We ran r²SCAN on an H atom (neighbours Ga at 1.59 Å (which has 3 O), In at 1.97 Å (5 O); nearest O at 2.64 and 2.69 Å) at an O vacancy holding one H (charge 0; as H on metal; the missing O was bonded to 1 In and 2 Ga; nearest metals Ga at 1.9 Å, In at 2.1 Å, Ga at 2.6 Å, Zn at 2.7 Å and In at 3.3 Å) in amorphous In-Ga-Zn oxide (In:Ga:Zn = 1:2:1) (remark: not checked against measurements; a learned potential made the glass; this form is never the stable one in HSE06) and found that its ¹H isotropic hyperfine coupling constant is 9.5 MHz, its principal ¹H hyperfine coupling constant of least magnitude is 6.8 MHz, its ¹H hyperfine interaction along the principal axis of second-strongest coupling is 7.8 MHz and its largest-magnitude principal value of the ¹H hyperfine tensor is 13.8 MHz.
When an H atom (neighbours Zn at 1.75 Å (which has 4 O); nearest O at 2.52 and 2.56 Å) with the most spin in its sphere at interstitial H (charge 0; as H on metal; nearest metals Zn at 1.8 Å, Zn at 2.3 Å, In at 3.2 Å, Ga at 3.2 Å and In at 3.3 Å) in amorphous-phase InGaZnO<sub>4</sub> is calculated with r²SCAN (remark: a learned potential made the glass; the structure isn't a minimum in HSE06; this form is never the stable one in HSE06), the ¹H isotropic hyperfine coupling constant is 1030 MHz, the principal ¹H hyperfine coupling constant of least magnitude is 1028 MHz, the ¹H hyperfine interaction along the principal axis of second-strongest coupling is 1031 MHz and the largest-magnitude principal value of the ¹H hyperfine tensor is 1033 MHz.
We ran HSE06 on r2SCAN geometries on an H atom (neighbours Ga at 1.58 Å (which has 2 O); nearest O at 2.26 and 2.66 Å) at an O vacancy holding one H (charge 0; as H on metal; the missing O was bonded to 2 Ga; nearest metals Ga at 1.2 Å, Ga at 2.2 Å, Ga at 3.2 Å, Ga at 3.5 Å and Ga at 3.5 Å) in amorphous-phase Ga<sub>2</sub>O<sub>3</sub> (remark: not checked against measurements; a learned potential made the glass; this form is never the stable one in HSE06) and found that its ¹H isotropic hyperfine coupling constant is 284 MHz, its principal ¹H hyperfine coupling constant of least magnitude is 280 MHz, its ¹H hyperfine interaction along the principal axis of second-strongest coupling is 285 MHz and its largest-magnitude principal value of the ¹H hyperfine tensor is 287 MHz.